Crystal & Space group & System & Method & Remark & Result \\
\hline
IrSi & Pnma & Li solute, chemical-potential range limited by precipitation of the pure elements or by vacancies forming spontaneously, without other compounds as competing phases & RPBE on r2SCAN geometries & not checked against measurements & activation energy for interstitial diffusion at equilibrium under Ir-rich conditions, referenced to the most stable site 1.44 eV; activation energy for interstitial diffusion at equilibrium under Si-rich conditions, referenced to the most stable site 2.77 eV \\
amorphous mixed oxide of indium, gallium and zinc in the atomic proportions 2:1:3 & - & O atom (bonded to 4 Zn; 2.98 Å from the defect) at an O vacancy holding one H (charge +1; as H on metal; the missing O was bonded to 1 Ga and 3 Zn; nearest metals Zn at 1.8 Å, Zn at 2.0 Å, Zn at 2.3 Å, Ga at 2.9 Å and Zn at 3.4 Å) & HSE06 on r2SCAN geometries & such values missed their lab check; a learned potential made the glass & NQCC C_Q for ¹⁷O 3.49 MHz \\
an O vacancy with added S near the interface of amorphous HfO2 on amorphous In2O3 & - & 5.4 Å into the amorphous HfO2 from interface 1 & r²SCAN & one site in one model; one charge is only metastable; the defect moves or rebonds away from this site; a nearby site is lower; a lower state of another sort isn't counted; includes a wider rearrangement of the stack; an unsure charge correction; its depth differs with its charge; the same calculation in HSE06 missed its lab check & (+6/+5) charge transition level above the VBM of amorphous In₂O₃ 3.26 eV \\
AlH3(N(CH3)3) adsorbed on Al/Cu-terminated η2-CuAl(001) (axes b < c < a) & - & - & rev-vdW-DF2 & this method missed its lab check & E_ads (negative if bound) -2.17 eV; formation energy (reference phases: Al(s), CH₄(g), NH₃(g), H₂(g)) 0.43 eV \\
alpha-Al₂O₃ & - & substitutional La impurity at the Al site next to a substitutional Y impurity at the Al site, lowest-energy configuration for each charge state & HSE & not checked against measurements & hydrostatic strain-induced shift in formation energy for charge state q = 0 at ΔV/V = -1.5% 736 meV; hydrostatic strain-induced shift in formation energy for charge state q = 0 at ΔV/V = +1.5% -720 meV; strain-induced shift in formation energy under -2% in-plane biaxial strain on (001), charge state q = 0 2139 meV; strain-induced shift in formation energy under +2% in-plane biaxial strain on (001), charge state q = 0 -2001 meV; formation enthalpy change of the defect in charge state 0 with uniaxial loading along [100] to -1% strain, preferred orientation 345 meV; formation enthalpy change of the defect in charge state 0 with uniaxial loading along [100] to +1% strain, preferred orientation -380 meV \\
outward hopping of N atoms at the RuAl(110) surface with Al/Ru termination & - & 1.3 × 10¹⁴ N atoms/cm², migration from the most favorable site 2.15–4.3 Å deep to the most favorable one no deeper than 2.15 Å & r2SCAN+rVV10 on rescaled rev-vdW-DF2 geometries & not checked against measurements; the slab may have a lower magnetic state & overall activation energy (no ZPE) 1.58 eV \\
reaction Ni(CH2CHCH2)(Cp)* → Ni(cyclo[CCHCHCHCH])(CH2CHCH2)* + H* on Ni-terminated δ-Ni2Si(100) (axes b < a < c) precovered with 3.8 Cl per nm² & - & surface cell area 1.05 nm² & RPBE//rev-vdW-DF2 & the layer rearranges into a higher form than its reference, and a lower one may exist; the reactant is unbound in this method, so this means little & forward activation barrier from the adsorbed reactant 1.41 eV \\
fluorinated m-HfO₂(-111) (18.3 F/nm²) & - & one impact of a neutral 25 eV Ar atom, incident along the normal, on a line that passes 1.88 Å from F 1.8 Å above the top and 1.18 Å from F 1.2 Å above the top, slab at 0 K & r2SCAN molecular dynamics & the total energy wasn't well conserved; one trajectory, not a mean & highest single-atom oxygen recoil energy in the target 0.98 eV; highest single-atom hafnium recoil energy in the target 1.93 eV; highest single-atom fluorine recoil energy in the target 7.62 eV \\
amorphous ternary oxide containing indium and gallium in a mole ratio of 1 to 1 & - & In atom (neighbours O at 2.06, 2.08, 2.08, 2.17 and 2.18 Å; nearest metal In at 3.27 Å; 2.61 Å from the defect) at interstitial H (charge +1; as a hydroxyl; nearest metals In at 2.5 Å, In at 2.6 Å, In at 2.7 Å, Ga at 2.8 Å and Ga at 2.8 Å) & r²SCAN & not checked against measurements; a learned potential made the glass; includes a lasting rearrangement of the glass; without the cell's charged background, about 0.2 eV higher per unit of positive charge; with the core hole its sign may differ & initial-state In 1s core-level binding energy shift relative to the In average in the defect-free film 0.22 eV; ΔEB(In 1s, initial state) with respect to the same site in the defect-free cell 0.33 eV \\
Mg_Ga near the Si₃N₄/GaN polar-face interfaces & - & 5.9 Å into the GaN from its (0001) gallium-face interface with Si₃N₄ (interface 1) & HISS & one site in one model; shallow levels aren't counted & lowest-energy charge state over the entire GaN bandgap -1 e \\
Hf & P6₃/mmc & vacancy-assisted Ti migration, substitutional on the Hf site, paired with V_Hf & optB86b-vdW on r2SCAN geometries & not checked against measurements & migration barrier in all three dimensions 0.99 eV; maximum saddle-point energy of the dopant-moving jumps, with the lowest dopant–vacancy pair as zero 0.99 eV; solute–vacancy binding energy (positive = attractive) 0.01 eV \\
monoclinic Ga₂O₃ & - & substitutional Li impurity at the Ga site next to a substitutional Ti impurity at the Ga site, lowest-energy configuration for each charge state & HSE & the supercell may bias an open shell's anisotropy; not checked against measurements & hydrostatic strain-induced shift in formation energy for charge state q = 0 at ΔV/V = -1.5% 45 meV; hydrostatic strain-induced shift in formation energy for charge state q = 0 at ΔV/V = +1.5% -52 meV; strain-induced shift in formation energy under -2% in-plane biaxial strain on (001), charge state q = 0 95 meV; strain-induced shift in formation energy under +2% in-plane biaxial strain on (001), charge state q = 0 -170 meV; formation energy change ΔE_form of the defect in charge state 0 (uniaxial stress ∥ [100], -1% strain) 44 meV; formation energy change ΔE_form of the defect in charge state 0 (uniaxial stress ∥ [100], +1% strain) -46 meV \\